Calculated properties

According to LAK on r2SCAN geometries, an O atom (bonded to 1 Ga and 2 Zn; to 1 Ga and 3 Zn without the defect; 3.77 Å from the defect) at interstitial H (charge -1; as a hydroxyl; nearest metals Zn at 2.4 Å, Zn at 2.6 Å, Zn at 2.7 Å, Zn at 2.7 Å and Zn at 2.7 Å) in amorphous gallium zinc oxide with an atomic Ga:Zn ratio of 1:5 (remark: such values missed their lab check; a learned potential made the glass; metals trap two of the electrons, and in HSE06 such forms are almost never as stable as charge +1; includes a lasting rearrangement of the glass) has a ¹⁷O QCC (C_Q) of 4.16 MHz.
At the r2SCAN+rVV10 level, a 2-atom gold cluster on oxygen-covered Mo(110) (1/2 monolayer, three-fold hollows, 2×1) (no chemical reaction with the support) (remark: this method missed its lab check) shows an E(heaped or upright) − E(flat-lying) of 1.48 eV.
At the r2SCAN level, an O atom (bonded to 3 Ga; 3.64 Å from the defect) (the higher in shift of 2 such) at interstitial H (charge +1; as a hydroxyl; nearest metals Ga at 2.3 Å, Ga at 2.4 Å, Ga at 2.6 Å, Ga at 3.3 Å and Ga at 3.3 Å) in amorphous gallium zinc oxide with an atomic Ga:Zn ratio of 2:1 (remark: not checked against measurements; a learned potential made the glass; without the cell's charged background, about 0.2 eV higher per unit of positive charge; with the core hole its sign may differ) shows an O 1s binding energy shift without final-state effects, relative to the O average in the defect-free film of 0.51 eV and an initial-state chemical shift of the O 1s XPS binding energy from the same atom's defect-free value of -0.03 eV.
At the r2SCAN+rVV10 level, the ligand transfer F* + Al(CH3)3 → CH3* + AlF(CH3)2, which hands CH3 to a top Hf atom (originally bonded to 5 F and 3 O; already with 1 CH3 in place of as many F) on surface-fluorinated monoclinic HfO2(-111) (F coverage: 18.3 atoms/nm²) (A = 1.31 nm² per surface cell) (remark: a surface atom is also pulled from its site; the product has a lower form; the starting surface has a lower form; the surface is metastable, as it has a lower form) shows a length of the newly formed C-Hf bond in the product of 2.16 Å.
According to LC-ωPBE-D3(BJ)/SMD//B3LYP-D4, aqueous-phase scission of the silicon–germanium bond in Si(GeH3)(OH)2-GeH3 (a molecular model for SiGe) by HF (microsolvated by 4 extra waters, 1 mol/L etchant, associative route) (remark: this method missed its lab check) has a ΔG_RC relative to isolated reactants (T = 25 °C) of 23.4 kJ mol⁻¹, a free energy of TS1 with respect to the isolated reactants at 25 °C (Si–F formation with 3 H transfers) of 56.3 kJ mol⁻¹, a Gibbs free energy of the first intermediate (adduct) relative to the separated reactants at 25 °C of 48.5 kJ mol⁻¹, a free energy of the second transition state (Si–Ge bond breaking) relative to the isolated reactants at 25 °C of 69.1 kJ mol⁻¹, a G(INT2) − G(separated reactants) at 25 °C (bond broken, new group on the center) of 59.3 kJ mol⁻¹ and a G(product complex) − G(separated reactants) at 25 °C of -81.1 kJ mol⁻¹.
At the r2SCAN+rVV10 on rescaled r2SCAN geometries level, interstitial bromine diffusion in RuSi in Pm-3m (the diffusing bromine pushes a host silicon atom off its site and takes its place along the way) (remark: not checked against measurements; the small cell strains the interstitial, raising its energy; the small cell strains the saddle, raising its energy; the barrier differs much at the rougher settings that chose the path) shows a migration barrier for 3D diffusion without ZPE correction of 1.18 eV and an activation energy for three-dimensional migration including r2SCAN zero-point energy of 1.17 eV.
At the PBEsol level, W diffusion along the coincidence interface between Ru (0001) and the N-terminated (111) face of TiN (domain-matched at 16:13 surface unit cells, 13.9° twist, TiN carrying strains of 0.3% and 0.3%) (remark: the same calculation in r2SCAN missed its lab check; an idealized interface) shows an energy of W in the substitutional position above its ground-state configuration there of 0.00 eV and an E(W_Ru + V_Ru pair) − E(most stable W state there) of 1.07 eV.
According to PBEsol, a single Cr adatom at an A step (with a square microfacet) of Cu(111) has a step-foot site energy referenced to the terrace of -0.669 eV.
At the r2SCAN+rVV10 level, the etch step (*N)2(*NH)SiH + H2O(g) → (*N)(*NH)SiH(OH) + *NH (H2O breaking the Si-N back bond (to *N)) on β-Si3N4(0001) surface with 6.0 Si-H and 6.0 NH groups per nm² (1.50 nm² slab model) (remark: this method missed its lab check on barriers) shows an activation energy E_a with respect to the adsorbed reactant state of 1.46 eV, an E_TS (relative to separated reactants) of 1.04 eV, an E_a,rev of 0.48 eV and an effective barrier (largest energy rise from an earlier to a later state along the pathway) of 1.46 eV.
At the r2SCAN on r2SCAN+rVV10 geometries level, a surface Ge atom (bonded to 4 Ge, and to Zr of the adsorbate; 1.7 Å below the adsorbate-free surface's top heavy atom) beside the adsorbed product of the step ZrCl4 → ZrCl3* + Cl* on unpassivated germanium (100) in the p(2×2) tilted-dimer structure (adsorbate coverage of 0.78 per nm²) (remark: the product may have lower forms) shows a ground-state partial charge on Ge from Bader analysis of -0.13 e and a final-state Bader charge of Ge, including the core-hole charge of -0.45 e.
According to r2SCAN, an O atom (bonded to 4 In; 3.07 Å from the defect) at an O vacancy with one H 4.0 Å away (charge -1; as H on metal; the missing O was bonded to 4 In; the metals nearest to the vacant site are In at 1.7 Å, In at 1.9 Å, In at 2.0 Å, Zn at 3.7 Å and Ga at 3.8 Å) in a-In–Ga–Zn–O with cation ratio In:Ga:Zn = 4:1:1 (remark: such values missed their lab check; a learned potential made the glass; metals trap two of the electrons, and in HSE06 such forms are almost never as stable as charge +1) has a ¹⁷O QCC (C_Q) of 2.49 MHz and an asymmetry parameter of the nuclear quadrupole interaction of 0.61.
According to a mean-field microkinetic model on r2SCAN+rVV10//rev-vdW-DF2 (worse than guessing on published processes), ruthenium thermal ALD on the Ru(10-15) surface by alternating Ru(Me-amd)2(CO)2 and O2 pulses (doses: 10 Pa for 2 s then 100 Pa for 10 s, with 5 s purges, Me-amd: N,N'-dimethylacetamidinate) (remark: this model missed its lab check; every site acts as a step edge in the model; the precursor already loosens a ligand as it lands; the model has no sink for the precursor's carbon, so any that stays limits growth; saturation is unsure, as dense layers rebuild the surface) has a lower limit of the ALD temperature window (scanned from 50 to 400 °C) of 225 °C.
At the RPBE on r2SCAN+rVV10 geometries level, a slab of Pca2_1 Hf0.5Zr0.5O2(111) in contact on both sides with the (111) surface of short-circuited platinum electrodes (6 cation planes thick, ordered alloy, fcc Pt strained to fit the film, abrupt single-domain model, polarization counted from cubic fluorite, with W in place of all the outermost cations and 1 O added for each outermost cation at its top interface) (remark: not checked against measurements; an electrode reconstructed) shows an areal energy difference ΔE/A (polarised up minus polarised down) of 0.18 J m-2.
At the HISS level, the germanium–gold complex (Ge_Si–Au_Si) in diamond cubic Si in Fd-3m (overall spin moment 3 μB when the defect charge is 0, 2 μB when it is -1, metastable arrangement when it is -1) (remark: the spin is unsure; the pair isn't bound at some charges; from an extrapolated curve; such barriers missed their lab check, and real ones can be far lower) shows a classical electron-capture energy barrier from the crossing of the configuration-coordinate curves, initial charge 0 of 0.17 eV and a classical barrier for hole capture at charge state -1 (configuration-coordinate diagram) of 0.87 eV.
According to optB88-vdW//rev-vdW-DF2, the reaction CoCp(CO)2(g) + 2 SiH3N(CH3)2(g) → CoSi2(s) + CpH(g) + 2 HN(CH3)2(g) + 2 CO(g) + 3/2 H2(g) (remark: this method missed its lab check, putting depositions too far uphill) has a ΔE_elec of reaction of 0.81 eV, a Gibbs free energy of reaction at 200 °C and 1 bar partial pressure of each gas of -1.27 eV, a Gibbs free energy of reaction at 300 °C and 1 bar partial pressure of each gas of -1.70 eV and a Gibbs free energy of reaction at 400 °C and 1 bar partial pressure of each gas of -2.13 eV.
According to PBEsol, the band of the bend of CH bonded to two C and Hf (mixed with the C-C stretch of CH bonded to two C and Hf; the 3rd highest in wavenumber of 6 such; 4 modes per cell) at the reacting site after the step O-H* + HfCp2Cl2 → O-Hf(C5H5)2Cl* + HCl on α-cristobalite SiO2(101) with a single-silanol density of 4.9 nm⁻² (A_cell = 1.6 nm²) (remark: not checked against measurements; the product may have lower forms; rough, from few k-points) has an in-plane IR intensity per cell (x + y) of 6.4 km/mol.
At the r2SCAN+rVV10//rev-vdW-DF2 level, adsorbed N,N'-dimethylacetamidinate on Al-terminated Ni2Al3(10-11) (1.93 nm² cell, Me-amd: N,N'-dimethylacetamidinate) (remark: not checked against measurements) shows a coverage-dependent average formation energy per adsorbate, θ = 0.5 nm⁻², relative to CH4, NH3 and H2 in the gas phase of 2.26 eV, a coverage-dependent average formation energy per adsorbate, θ = 1.0 nm⁻², relative to CH4, NH3 and H2 in the gas phase of 2.29 eV, a coverage-dependent average formation energy per adsorbate, θ = 1.6 nm⁻², relative to CH4, NH3 and H2 in the gas phase of 2.32 eV, a coverage-dependent average formation energy per adsorbate, θ = 2.1 nm⁻², relative to CH4, NH3 and H2 in the gas phase of 2.35 eV, a coverage-dependent average formation energy per adsorbate, θ = 2.6 nm⁻², relative to CH4, NH3 and H2 in the gas phase of 2.44 eV and a coverage-dependent average formation energy per adsorbate, θ = 3.1 nm⁻², relative to CH4, NH3 and H2 in the gas phase of 2.55 eV.
At the HSE06 level, polar orthorhombic (Pca21) HfO2 with V on 12.5% of the cation sites and N on 6.25% of the anion sites (no applied stress, one SQS realization with cell contents Hf28V4O60N4) (remark: not checked against measurements) shows a B_VRH of 148 GPa and a VRH shear modulus of 76 GPa.
According to r2SCAN, an H on metal at an O vacancy holding one H (charge +1) in amorphous indium gallium oxide with an atomic In:Ga ratio of 1:5 (remark: such values missed their lab check, which had only other elements; a learned potential made the glass; some sites aren't minima in HSE06; some sites include a lasting rearrangement of the glass) has a site-averaged ²H NMR quadrupolar coupling magnitude C_Q (24 sites) of 0.075 MHz, a min. absolute ²H QCC (C_Q, 24 sites) of 0.041 MHz, a ²H quadrupole coupling e²qQ/h (C_Q), largest magnitude among 24 sites of 0.100 MHz, a ²H NQCC (C_Q) magnitude scatter (1σ, N = 24 sites) of 0.013 MHz, a mean abs(C_Q) of ²H over 5 sites coordinated by 1 Ga of 0.074 MHz and a mean abs(C_Q) of ²H over 13 sites coordinated by 2 Ga of 0.076 MHz.
According to HSE06, interstitial Pd in hexagonal La2O3 in P-3m1 (remark: a lower state may be missing; less sure for a partly filled d or f shell; r2SCAN misplaces the host's 4f levels; the host's gap may be too narrow; this method missed its lab check) has a (0/2−) CTL above the VBM of 4.14 eV and a (0/2−) CTL below the CBM of 1.10 eV.
According to ωB97M-V/SMD//B3LYP-D4, acidic Cd–Se hydrolysis (cluster: Cd(OH)(H2O)2-SeH, model for: CdSe, etchant: aq. H3O⁺) (hydrolytic pathway, 1 M etchant, 3 added explicit waters) (remark: this method missed its lab check; a structure keeps a stray imaginary mode; the metal has fewer neighbors than in many solids, so may react far more easily than its film; the metal may hold too few waters; ωB97M-V's barriers on metals are below measured ones) has a Gibbs free energy of activation ΔG‡ at 25 °C for the greatest climb from the reactants or any previously reached minimum of 48.8 kJ mol⁻¹ and a common logarithm of the transition-state theory (TST) rate per bond per second in 1 molar etchant at 25 °C of 4.2.
At the BEEF-vdW on rev-vdW-DF2 geometries level, an ordered monolayer of the phosphonic acid C6H6F9O3P (R-PO(OH)2 → RPO3H* + ½ H2, R = 1H,1H,2H,2H-perfluorohexyl) on clean Ir(111) (molecular coverage 2.24 nm⁻², 1 per periodic cell) (remark: not checked against measurements; a thicker slab probably binds a little more strongly) shows an average reaction energy per adsorbate (uncoated surface and gas as reference, negative = favourable) of -1.00 eV.
At the r2SCAN level, a Zn atom (bonded to 4 O; 2.83 Å from the defect) at an O vacancy with one H 3.6 Å away (charge -1; as H on metal; the missing O was bonded to 3 In and 1 Ga; the metals nearest to the vacant site are Zn at 1.5 Å, Ga at 1.6 Å, In at 2.5 Å, Zn at 2.8 Å and Zn at 3.5 Å) in a-In–Ga–Zn–O with cation ratio In:Ga:Zn = 3:1:2 (remark: not checked against measurements; a learned potential made the glass; it may ionize in a larger cell; metals trap two of the electrons, and in HSE06 such forms are almost never as stable as charge +1; without the cell's charged background, about 0.2 eV higher per unit of positive charge; with the core hole its sign may differ) shows a Zn 1s binding energy shift without final-state effects, relative to the Zn average in the defect-free film of 0.27 eV and an initial-state chemical shift of the Zn 1s XPS binding energy from the same atom's defect-free value of 0.20 eV.
According to r2SCAN, an O atom (bonded to 2 In and 1 Zn; 3.15 Å from the defect) at an O vacancy holding two H (charge 0; as two H on metals; the missing O was bonded to 1 In and 2 Ga; nearest metals Ga at 2.1 Å, In at 2.1 Å, Ga at 2.4 Å, Ga at 3.2 Å and In at 3.7 Å) in amorphous In-Ga-Zn oxide (In:Ga:Zn = 3:2:1) (remark: such values missed their lab check; a learned potential made the glass) has a ¹⁷O QCC (C_Q) of 5.03 MHz and an asymmetry parameter of the nuclear quadrupole interaction of 0.54.
According to rev-vdW-DF2, an ordered monolayer of the alcohol C10H5F17O (R-OH → RO* + ½ H2, R = 1H,1H,2H,2H-perfluorodecyl) on clean Ni(111) (molecular coverage 2.4 nm⁻², 1 per periodic cell) (remark: this kind of calculation missed its lab check; such changes were mostly too negative) has a work function change upon coating of -0.76 eV.
According to LAK on r2SCAN geometries, a Ga atom (with a share of the trapped electrons; neighbours O at 1.96, 2.01 and 2.03 Å; nearest metal Ga at 3.11 Å; 1.55 Å from the defect) at an O vacancy (charge 0; the missing O was bonded to 1 In and 3 Ga; nearest metals Ga at 1.5 Å, Ga at 2.0 Å, Ga at 2.4 Å, In at 2.5 Å and Ga at 3.2 Å) in a-In–Ga–Zn–O with cation ratio In:Ga:Zn = 1:4:1 (remark: such values missed their lab check; a learned potential made the glass) has a ⁷¹Ga NMR quadrupolar coupling parameter C_Q of -29.9 MHz and an asymmetry parameter of the nuclear quadrupole interaction of 0.54.
At the HSE06 on r2SCAN geometries level, a Zn atom (bonded to 3 O; to 4 O without the defect; 2.40 Å from the defect) at an O vacancy holding one H (charge +1; as H on metal; the missing O was bonded to 1 In and 2 Zn; nearest metals Zn at 1.8 Å, In at 2.1 Å, Zn at 2.4 Å, Zn at 3.4 Å and Zn at 3.5 Å) in amorphous indium zinc oxide with an atomic In:Zn ratio of 1:1 (remark: such values missed their lab check; a learned potential made the glass; the structure isn't a minimum in HSE06) shows a C_Q(⁶⁷Zn) of 47.6 MHz.
According to HSE06 on r2SCAN+rVV10 geometries, HfO2, orthorhombic Pbca, antipolar, V_O site fraction 3.12%, uncompensated (epitaxially matched to polar-phase (111) at 0% in-plane biaxial strain, oriented to minimize its own energy, Hf32O62 cell) (remark: not checked against measurements) has a computed band gap (counting any defect levels) of 2.26 eV.
At the RPBE//r2SCAN+rVV10 level, the reaction Ga(C2H5)* + F* + C2H6(g) → Ga(C2H5)2* + HF(g) at the added Ga atom (originally bonded to 6 F) on GaF3(01-12) + 1 GaF3 unit (A = 2.01 nm² per surface cell) (remark: not checked against measurements) shows a reaction energy of ligand uptake of 0.87 eV.
According to binary-encounter-Bethe (BEB) theory on G0W0 levels//ωB97X-D3(BJ), gaseous PtCl2 (name: platinum dichloride) (remark: not checked against measurements) has a σ_ion (total, electron impact, 12 eV) of 0.282 Å², a σ_ion (total, electron impact, 15 eV) of 1.97 Å², a σ_ion (total, electron impact, 20 eV) of 5.10 Å², a σ_ion (total, electron impact, 30 eV) of 9.10 Å², a σ_ion (total, electron impact, 50 eV) of 12.2 Å² and a σ_ion (total, electron impact, 70 eV) of 12.8 Å².
According to PBEsol on r2SCAN+rVV10 geometries, a perovskite BaZrO3 supercell of 8 formula units with 2 Ba replaced by Nd and another 1 Ba removed (lowest-energy supercell configuration found, free of stress, orthorhombic Pmm2, pseudocubic cell edges a ≤ b ≤ c) (remark: not checked against measurements) has a mean Born effective charge Z*_aa of Nd of 3.97 e, an avg. Nd Born effective charge (BEC, bb component) of 3.97 e, an average Born effective charge of Nd along the c axis of 3.95 e, a mean Born effective charge Z*_aa of Ba of 2.67 e, an avg. Ba Born effective charge (BEC, bb component) of 2.73 e and an average Born effective charge of Ba along the c axis of 2.76 e.
At the r2SCAN on r2SCAN+rVV10 geometries level, a Cl atom (in AlCl2; bonded to Al) of the adsorbed product of the step AlCl3 → AlCl2* + Cl* on clean Ta(110) (adsorbate coverage of 0.81 per nm²) (remark: the product may have lower forms; a charge-transfer final state, so the main line may lie higher) shows a final-state Bader charge of Cl, including the core-hole charge of -0.06 e and an adsorbate Bader electron gain in the core-hole state (overstates charge transfer) of 0.76.